Calculated properties

amorphous indium gallium oxide with an atomic In:Ga ratio of 1:5, Ga atom (bonded to 4 O; to 5 O without the defect; 2.26 Å from the defect) at an O vacancy (charge 0; the missing O was bonded to 1 In and 2 Ga; nearest metals Ga at 1.5 Å, In at 1.8 Å, Ga at 2.3 Å, Ga at 3.2 Å and Ga at 3.4 Å) by r²SCAN (remark: such values missed their lab check; a learned potential made the glass) → nuclear quadrupole coupling constant C_Q of ⁷¹Ga 22.9 MHz, asymmetry parameter of the nuclear quadrupole interaction 0.23
amorphous gallium zinc oxide with an atomic Ga:Zn ratio of 5:1, Ga atom (bonded to 4 O; 2.50 Å from the defect) at an O vacancy (charge +2; the missing O was bonded to 2 Ga and 1 Zn; nearest metals Ga at 1.8 Å, Zn at 2.4 Å, Ga at 2.5 Å, Ga at 3.2 Å and Ga at 3.5 Å) by LAK on r2SCAN geometries (remark: such values missed their lab check; a learned potential made the glass) → nuclear quadrupole coupling constant C_Q of ⁷¹Ga -22.1 MHz
non-crystalline Ga2O3, Ga atom (bonded to 5 O; 3.71 Å from the defect) at an O vacancy with one H 2.4 Å away (charge -1; as H on metal; the missing O was bonded to 4 Ga; the metals nearest to the vacant site are Ga at 1.2 Å, Ga at 1.5 Å, Ga at 3.2 Å, Ga at 3.4 Å and Ga at 3.4 Å) by r²SCAN (remark: such values missed their lab check; a learned potential made the glass; metals trap two of the electrons) → nuclear quadrupole coupling constant C_Q of ⁷¹Ga 7.1 MHz, asymmetry parameter of the nuclear quadrupole interaction 0.56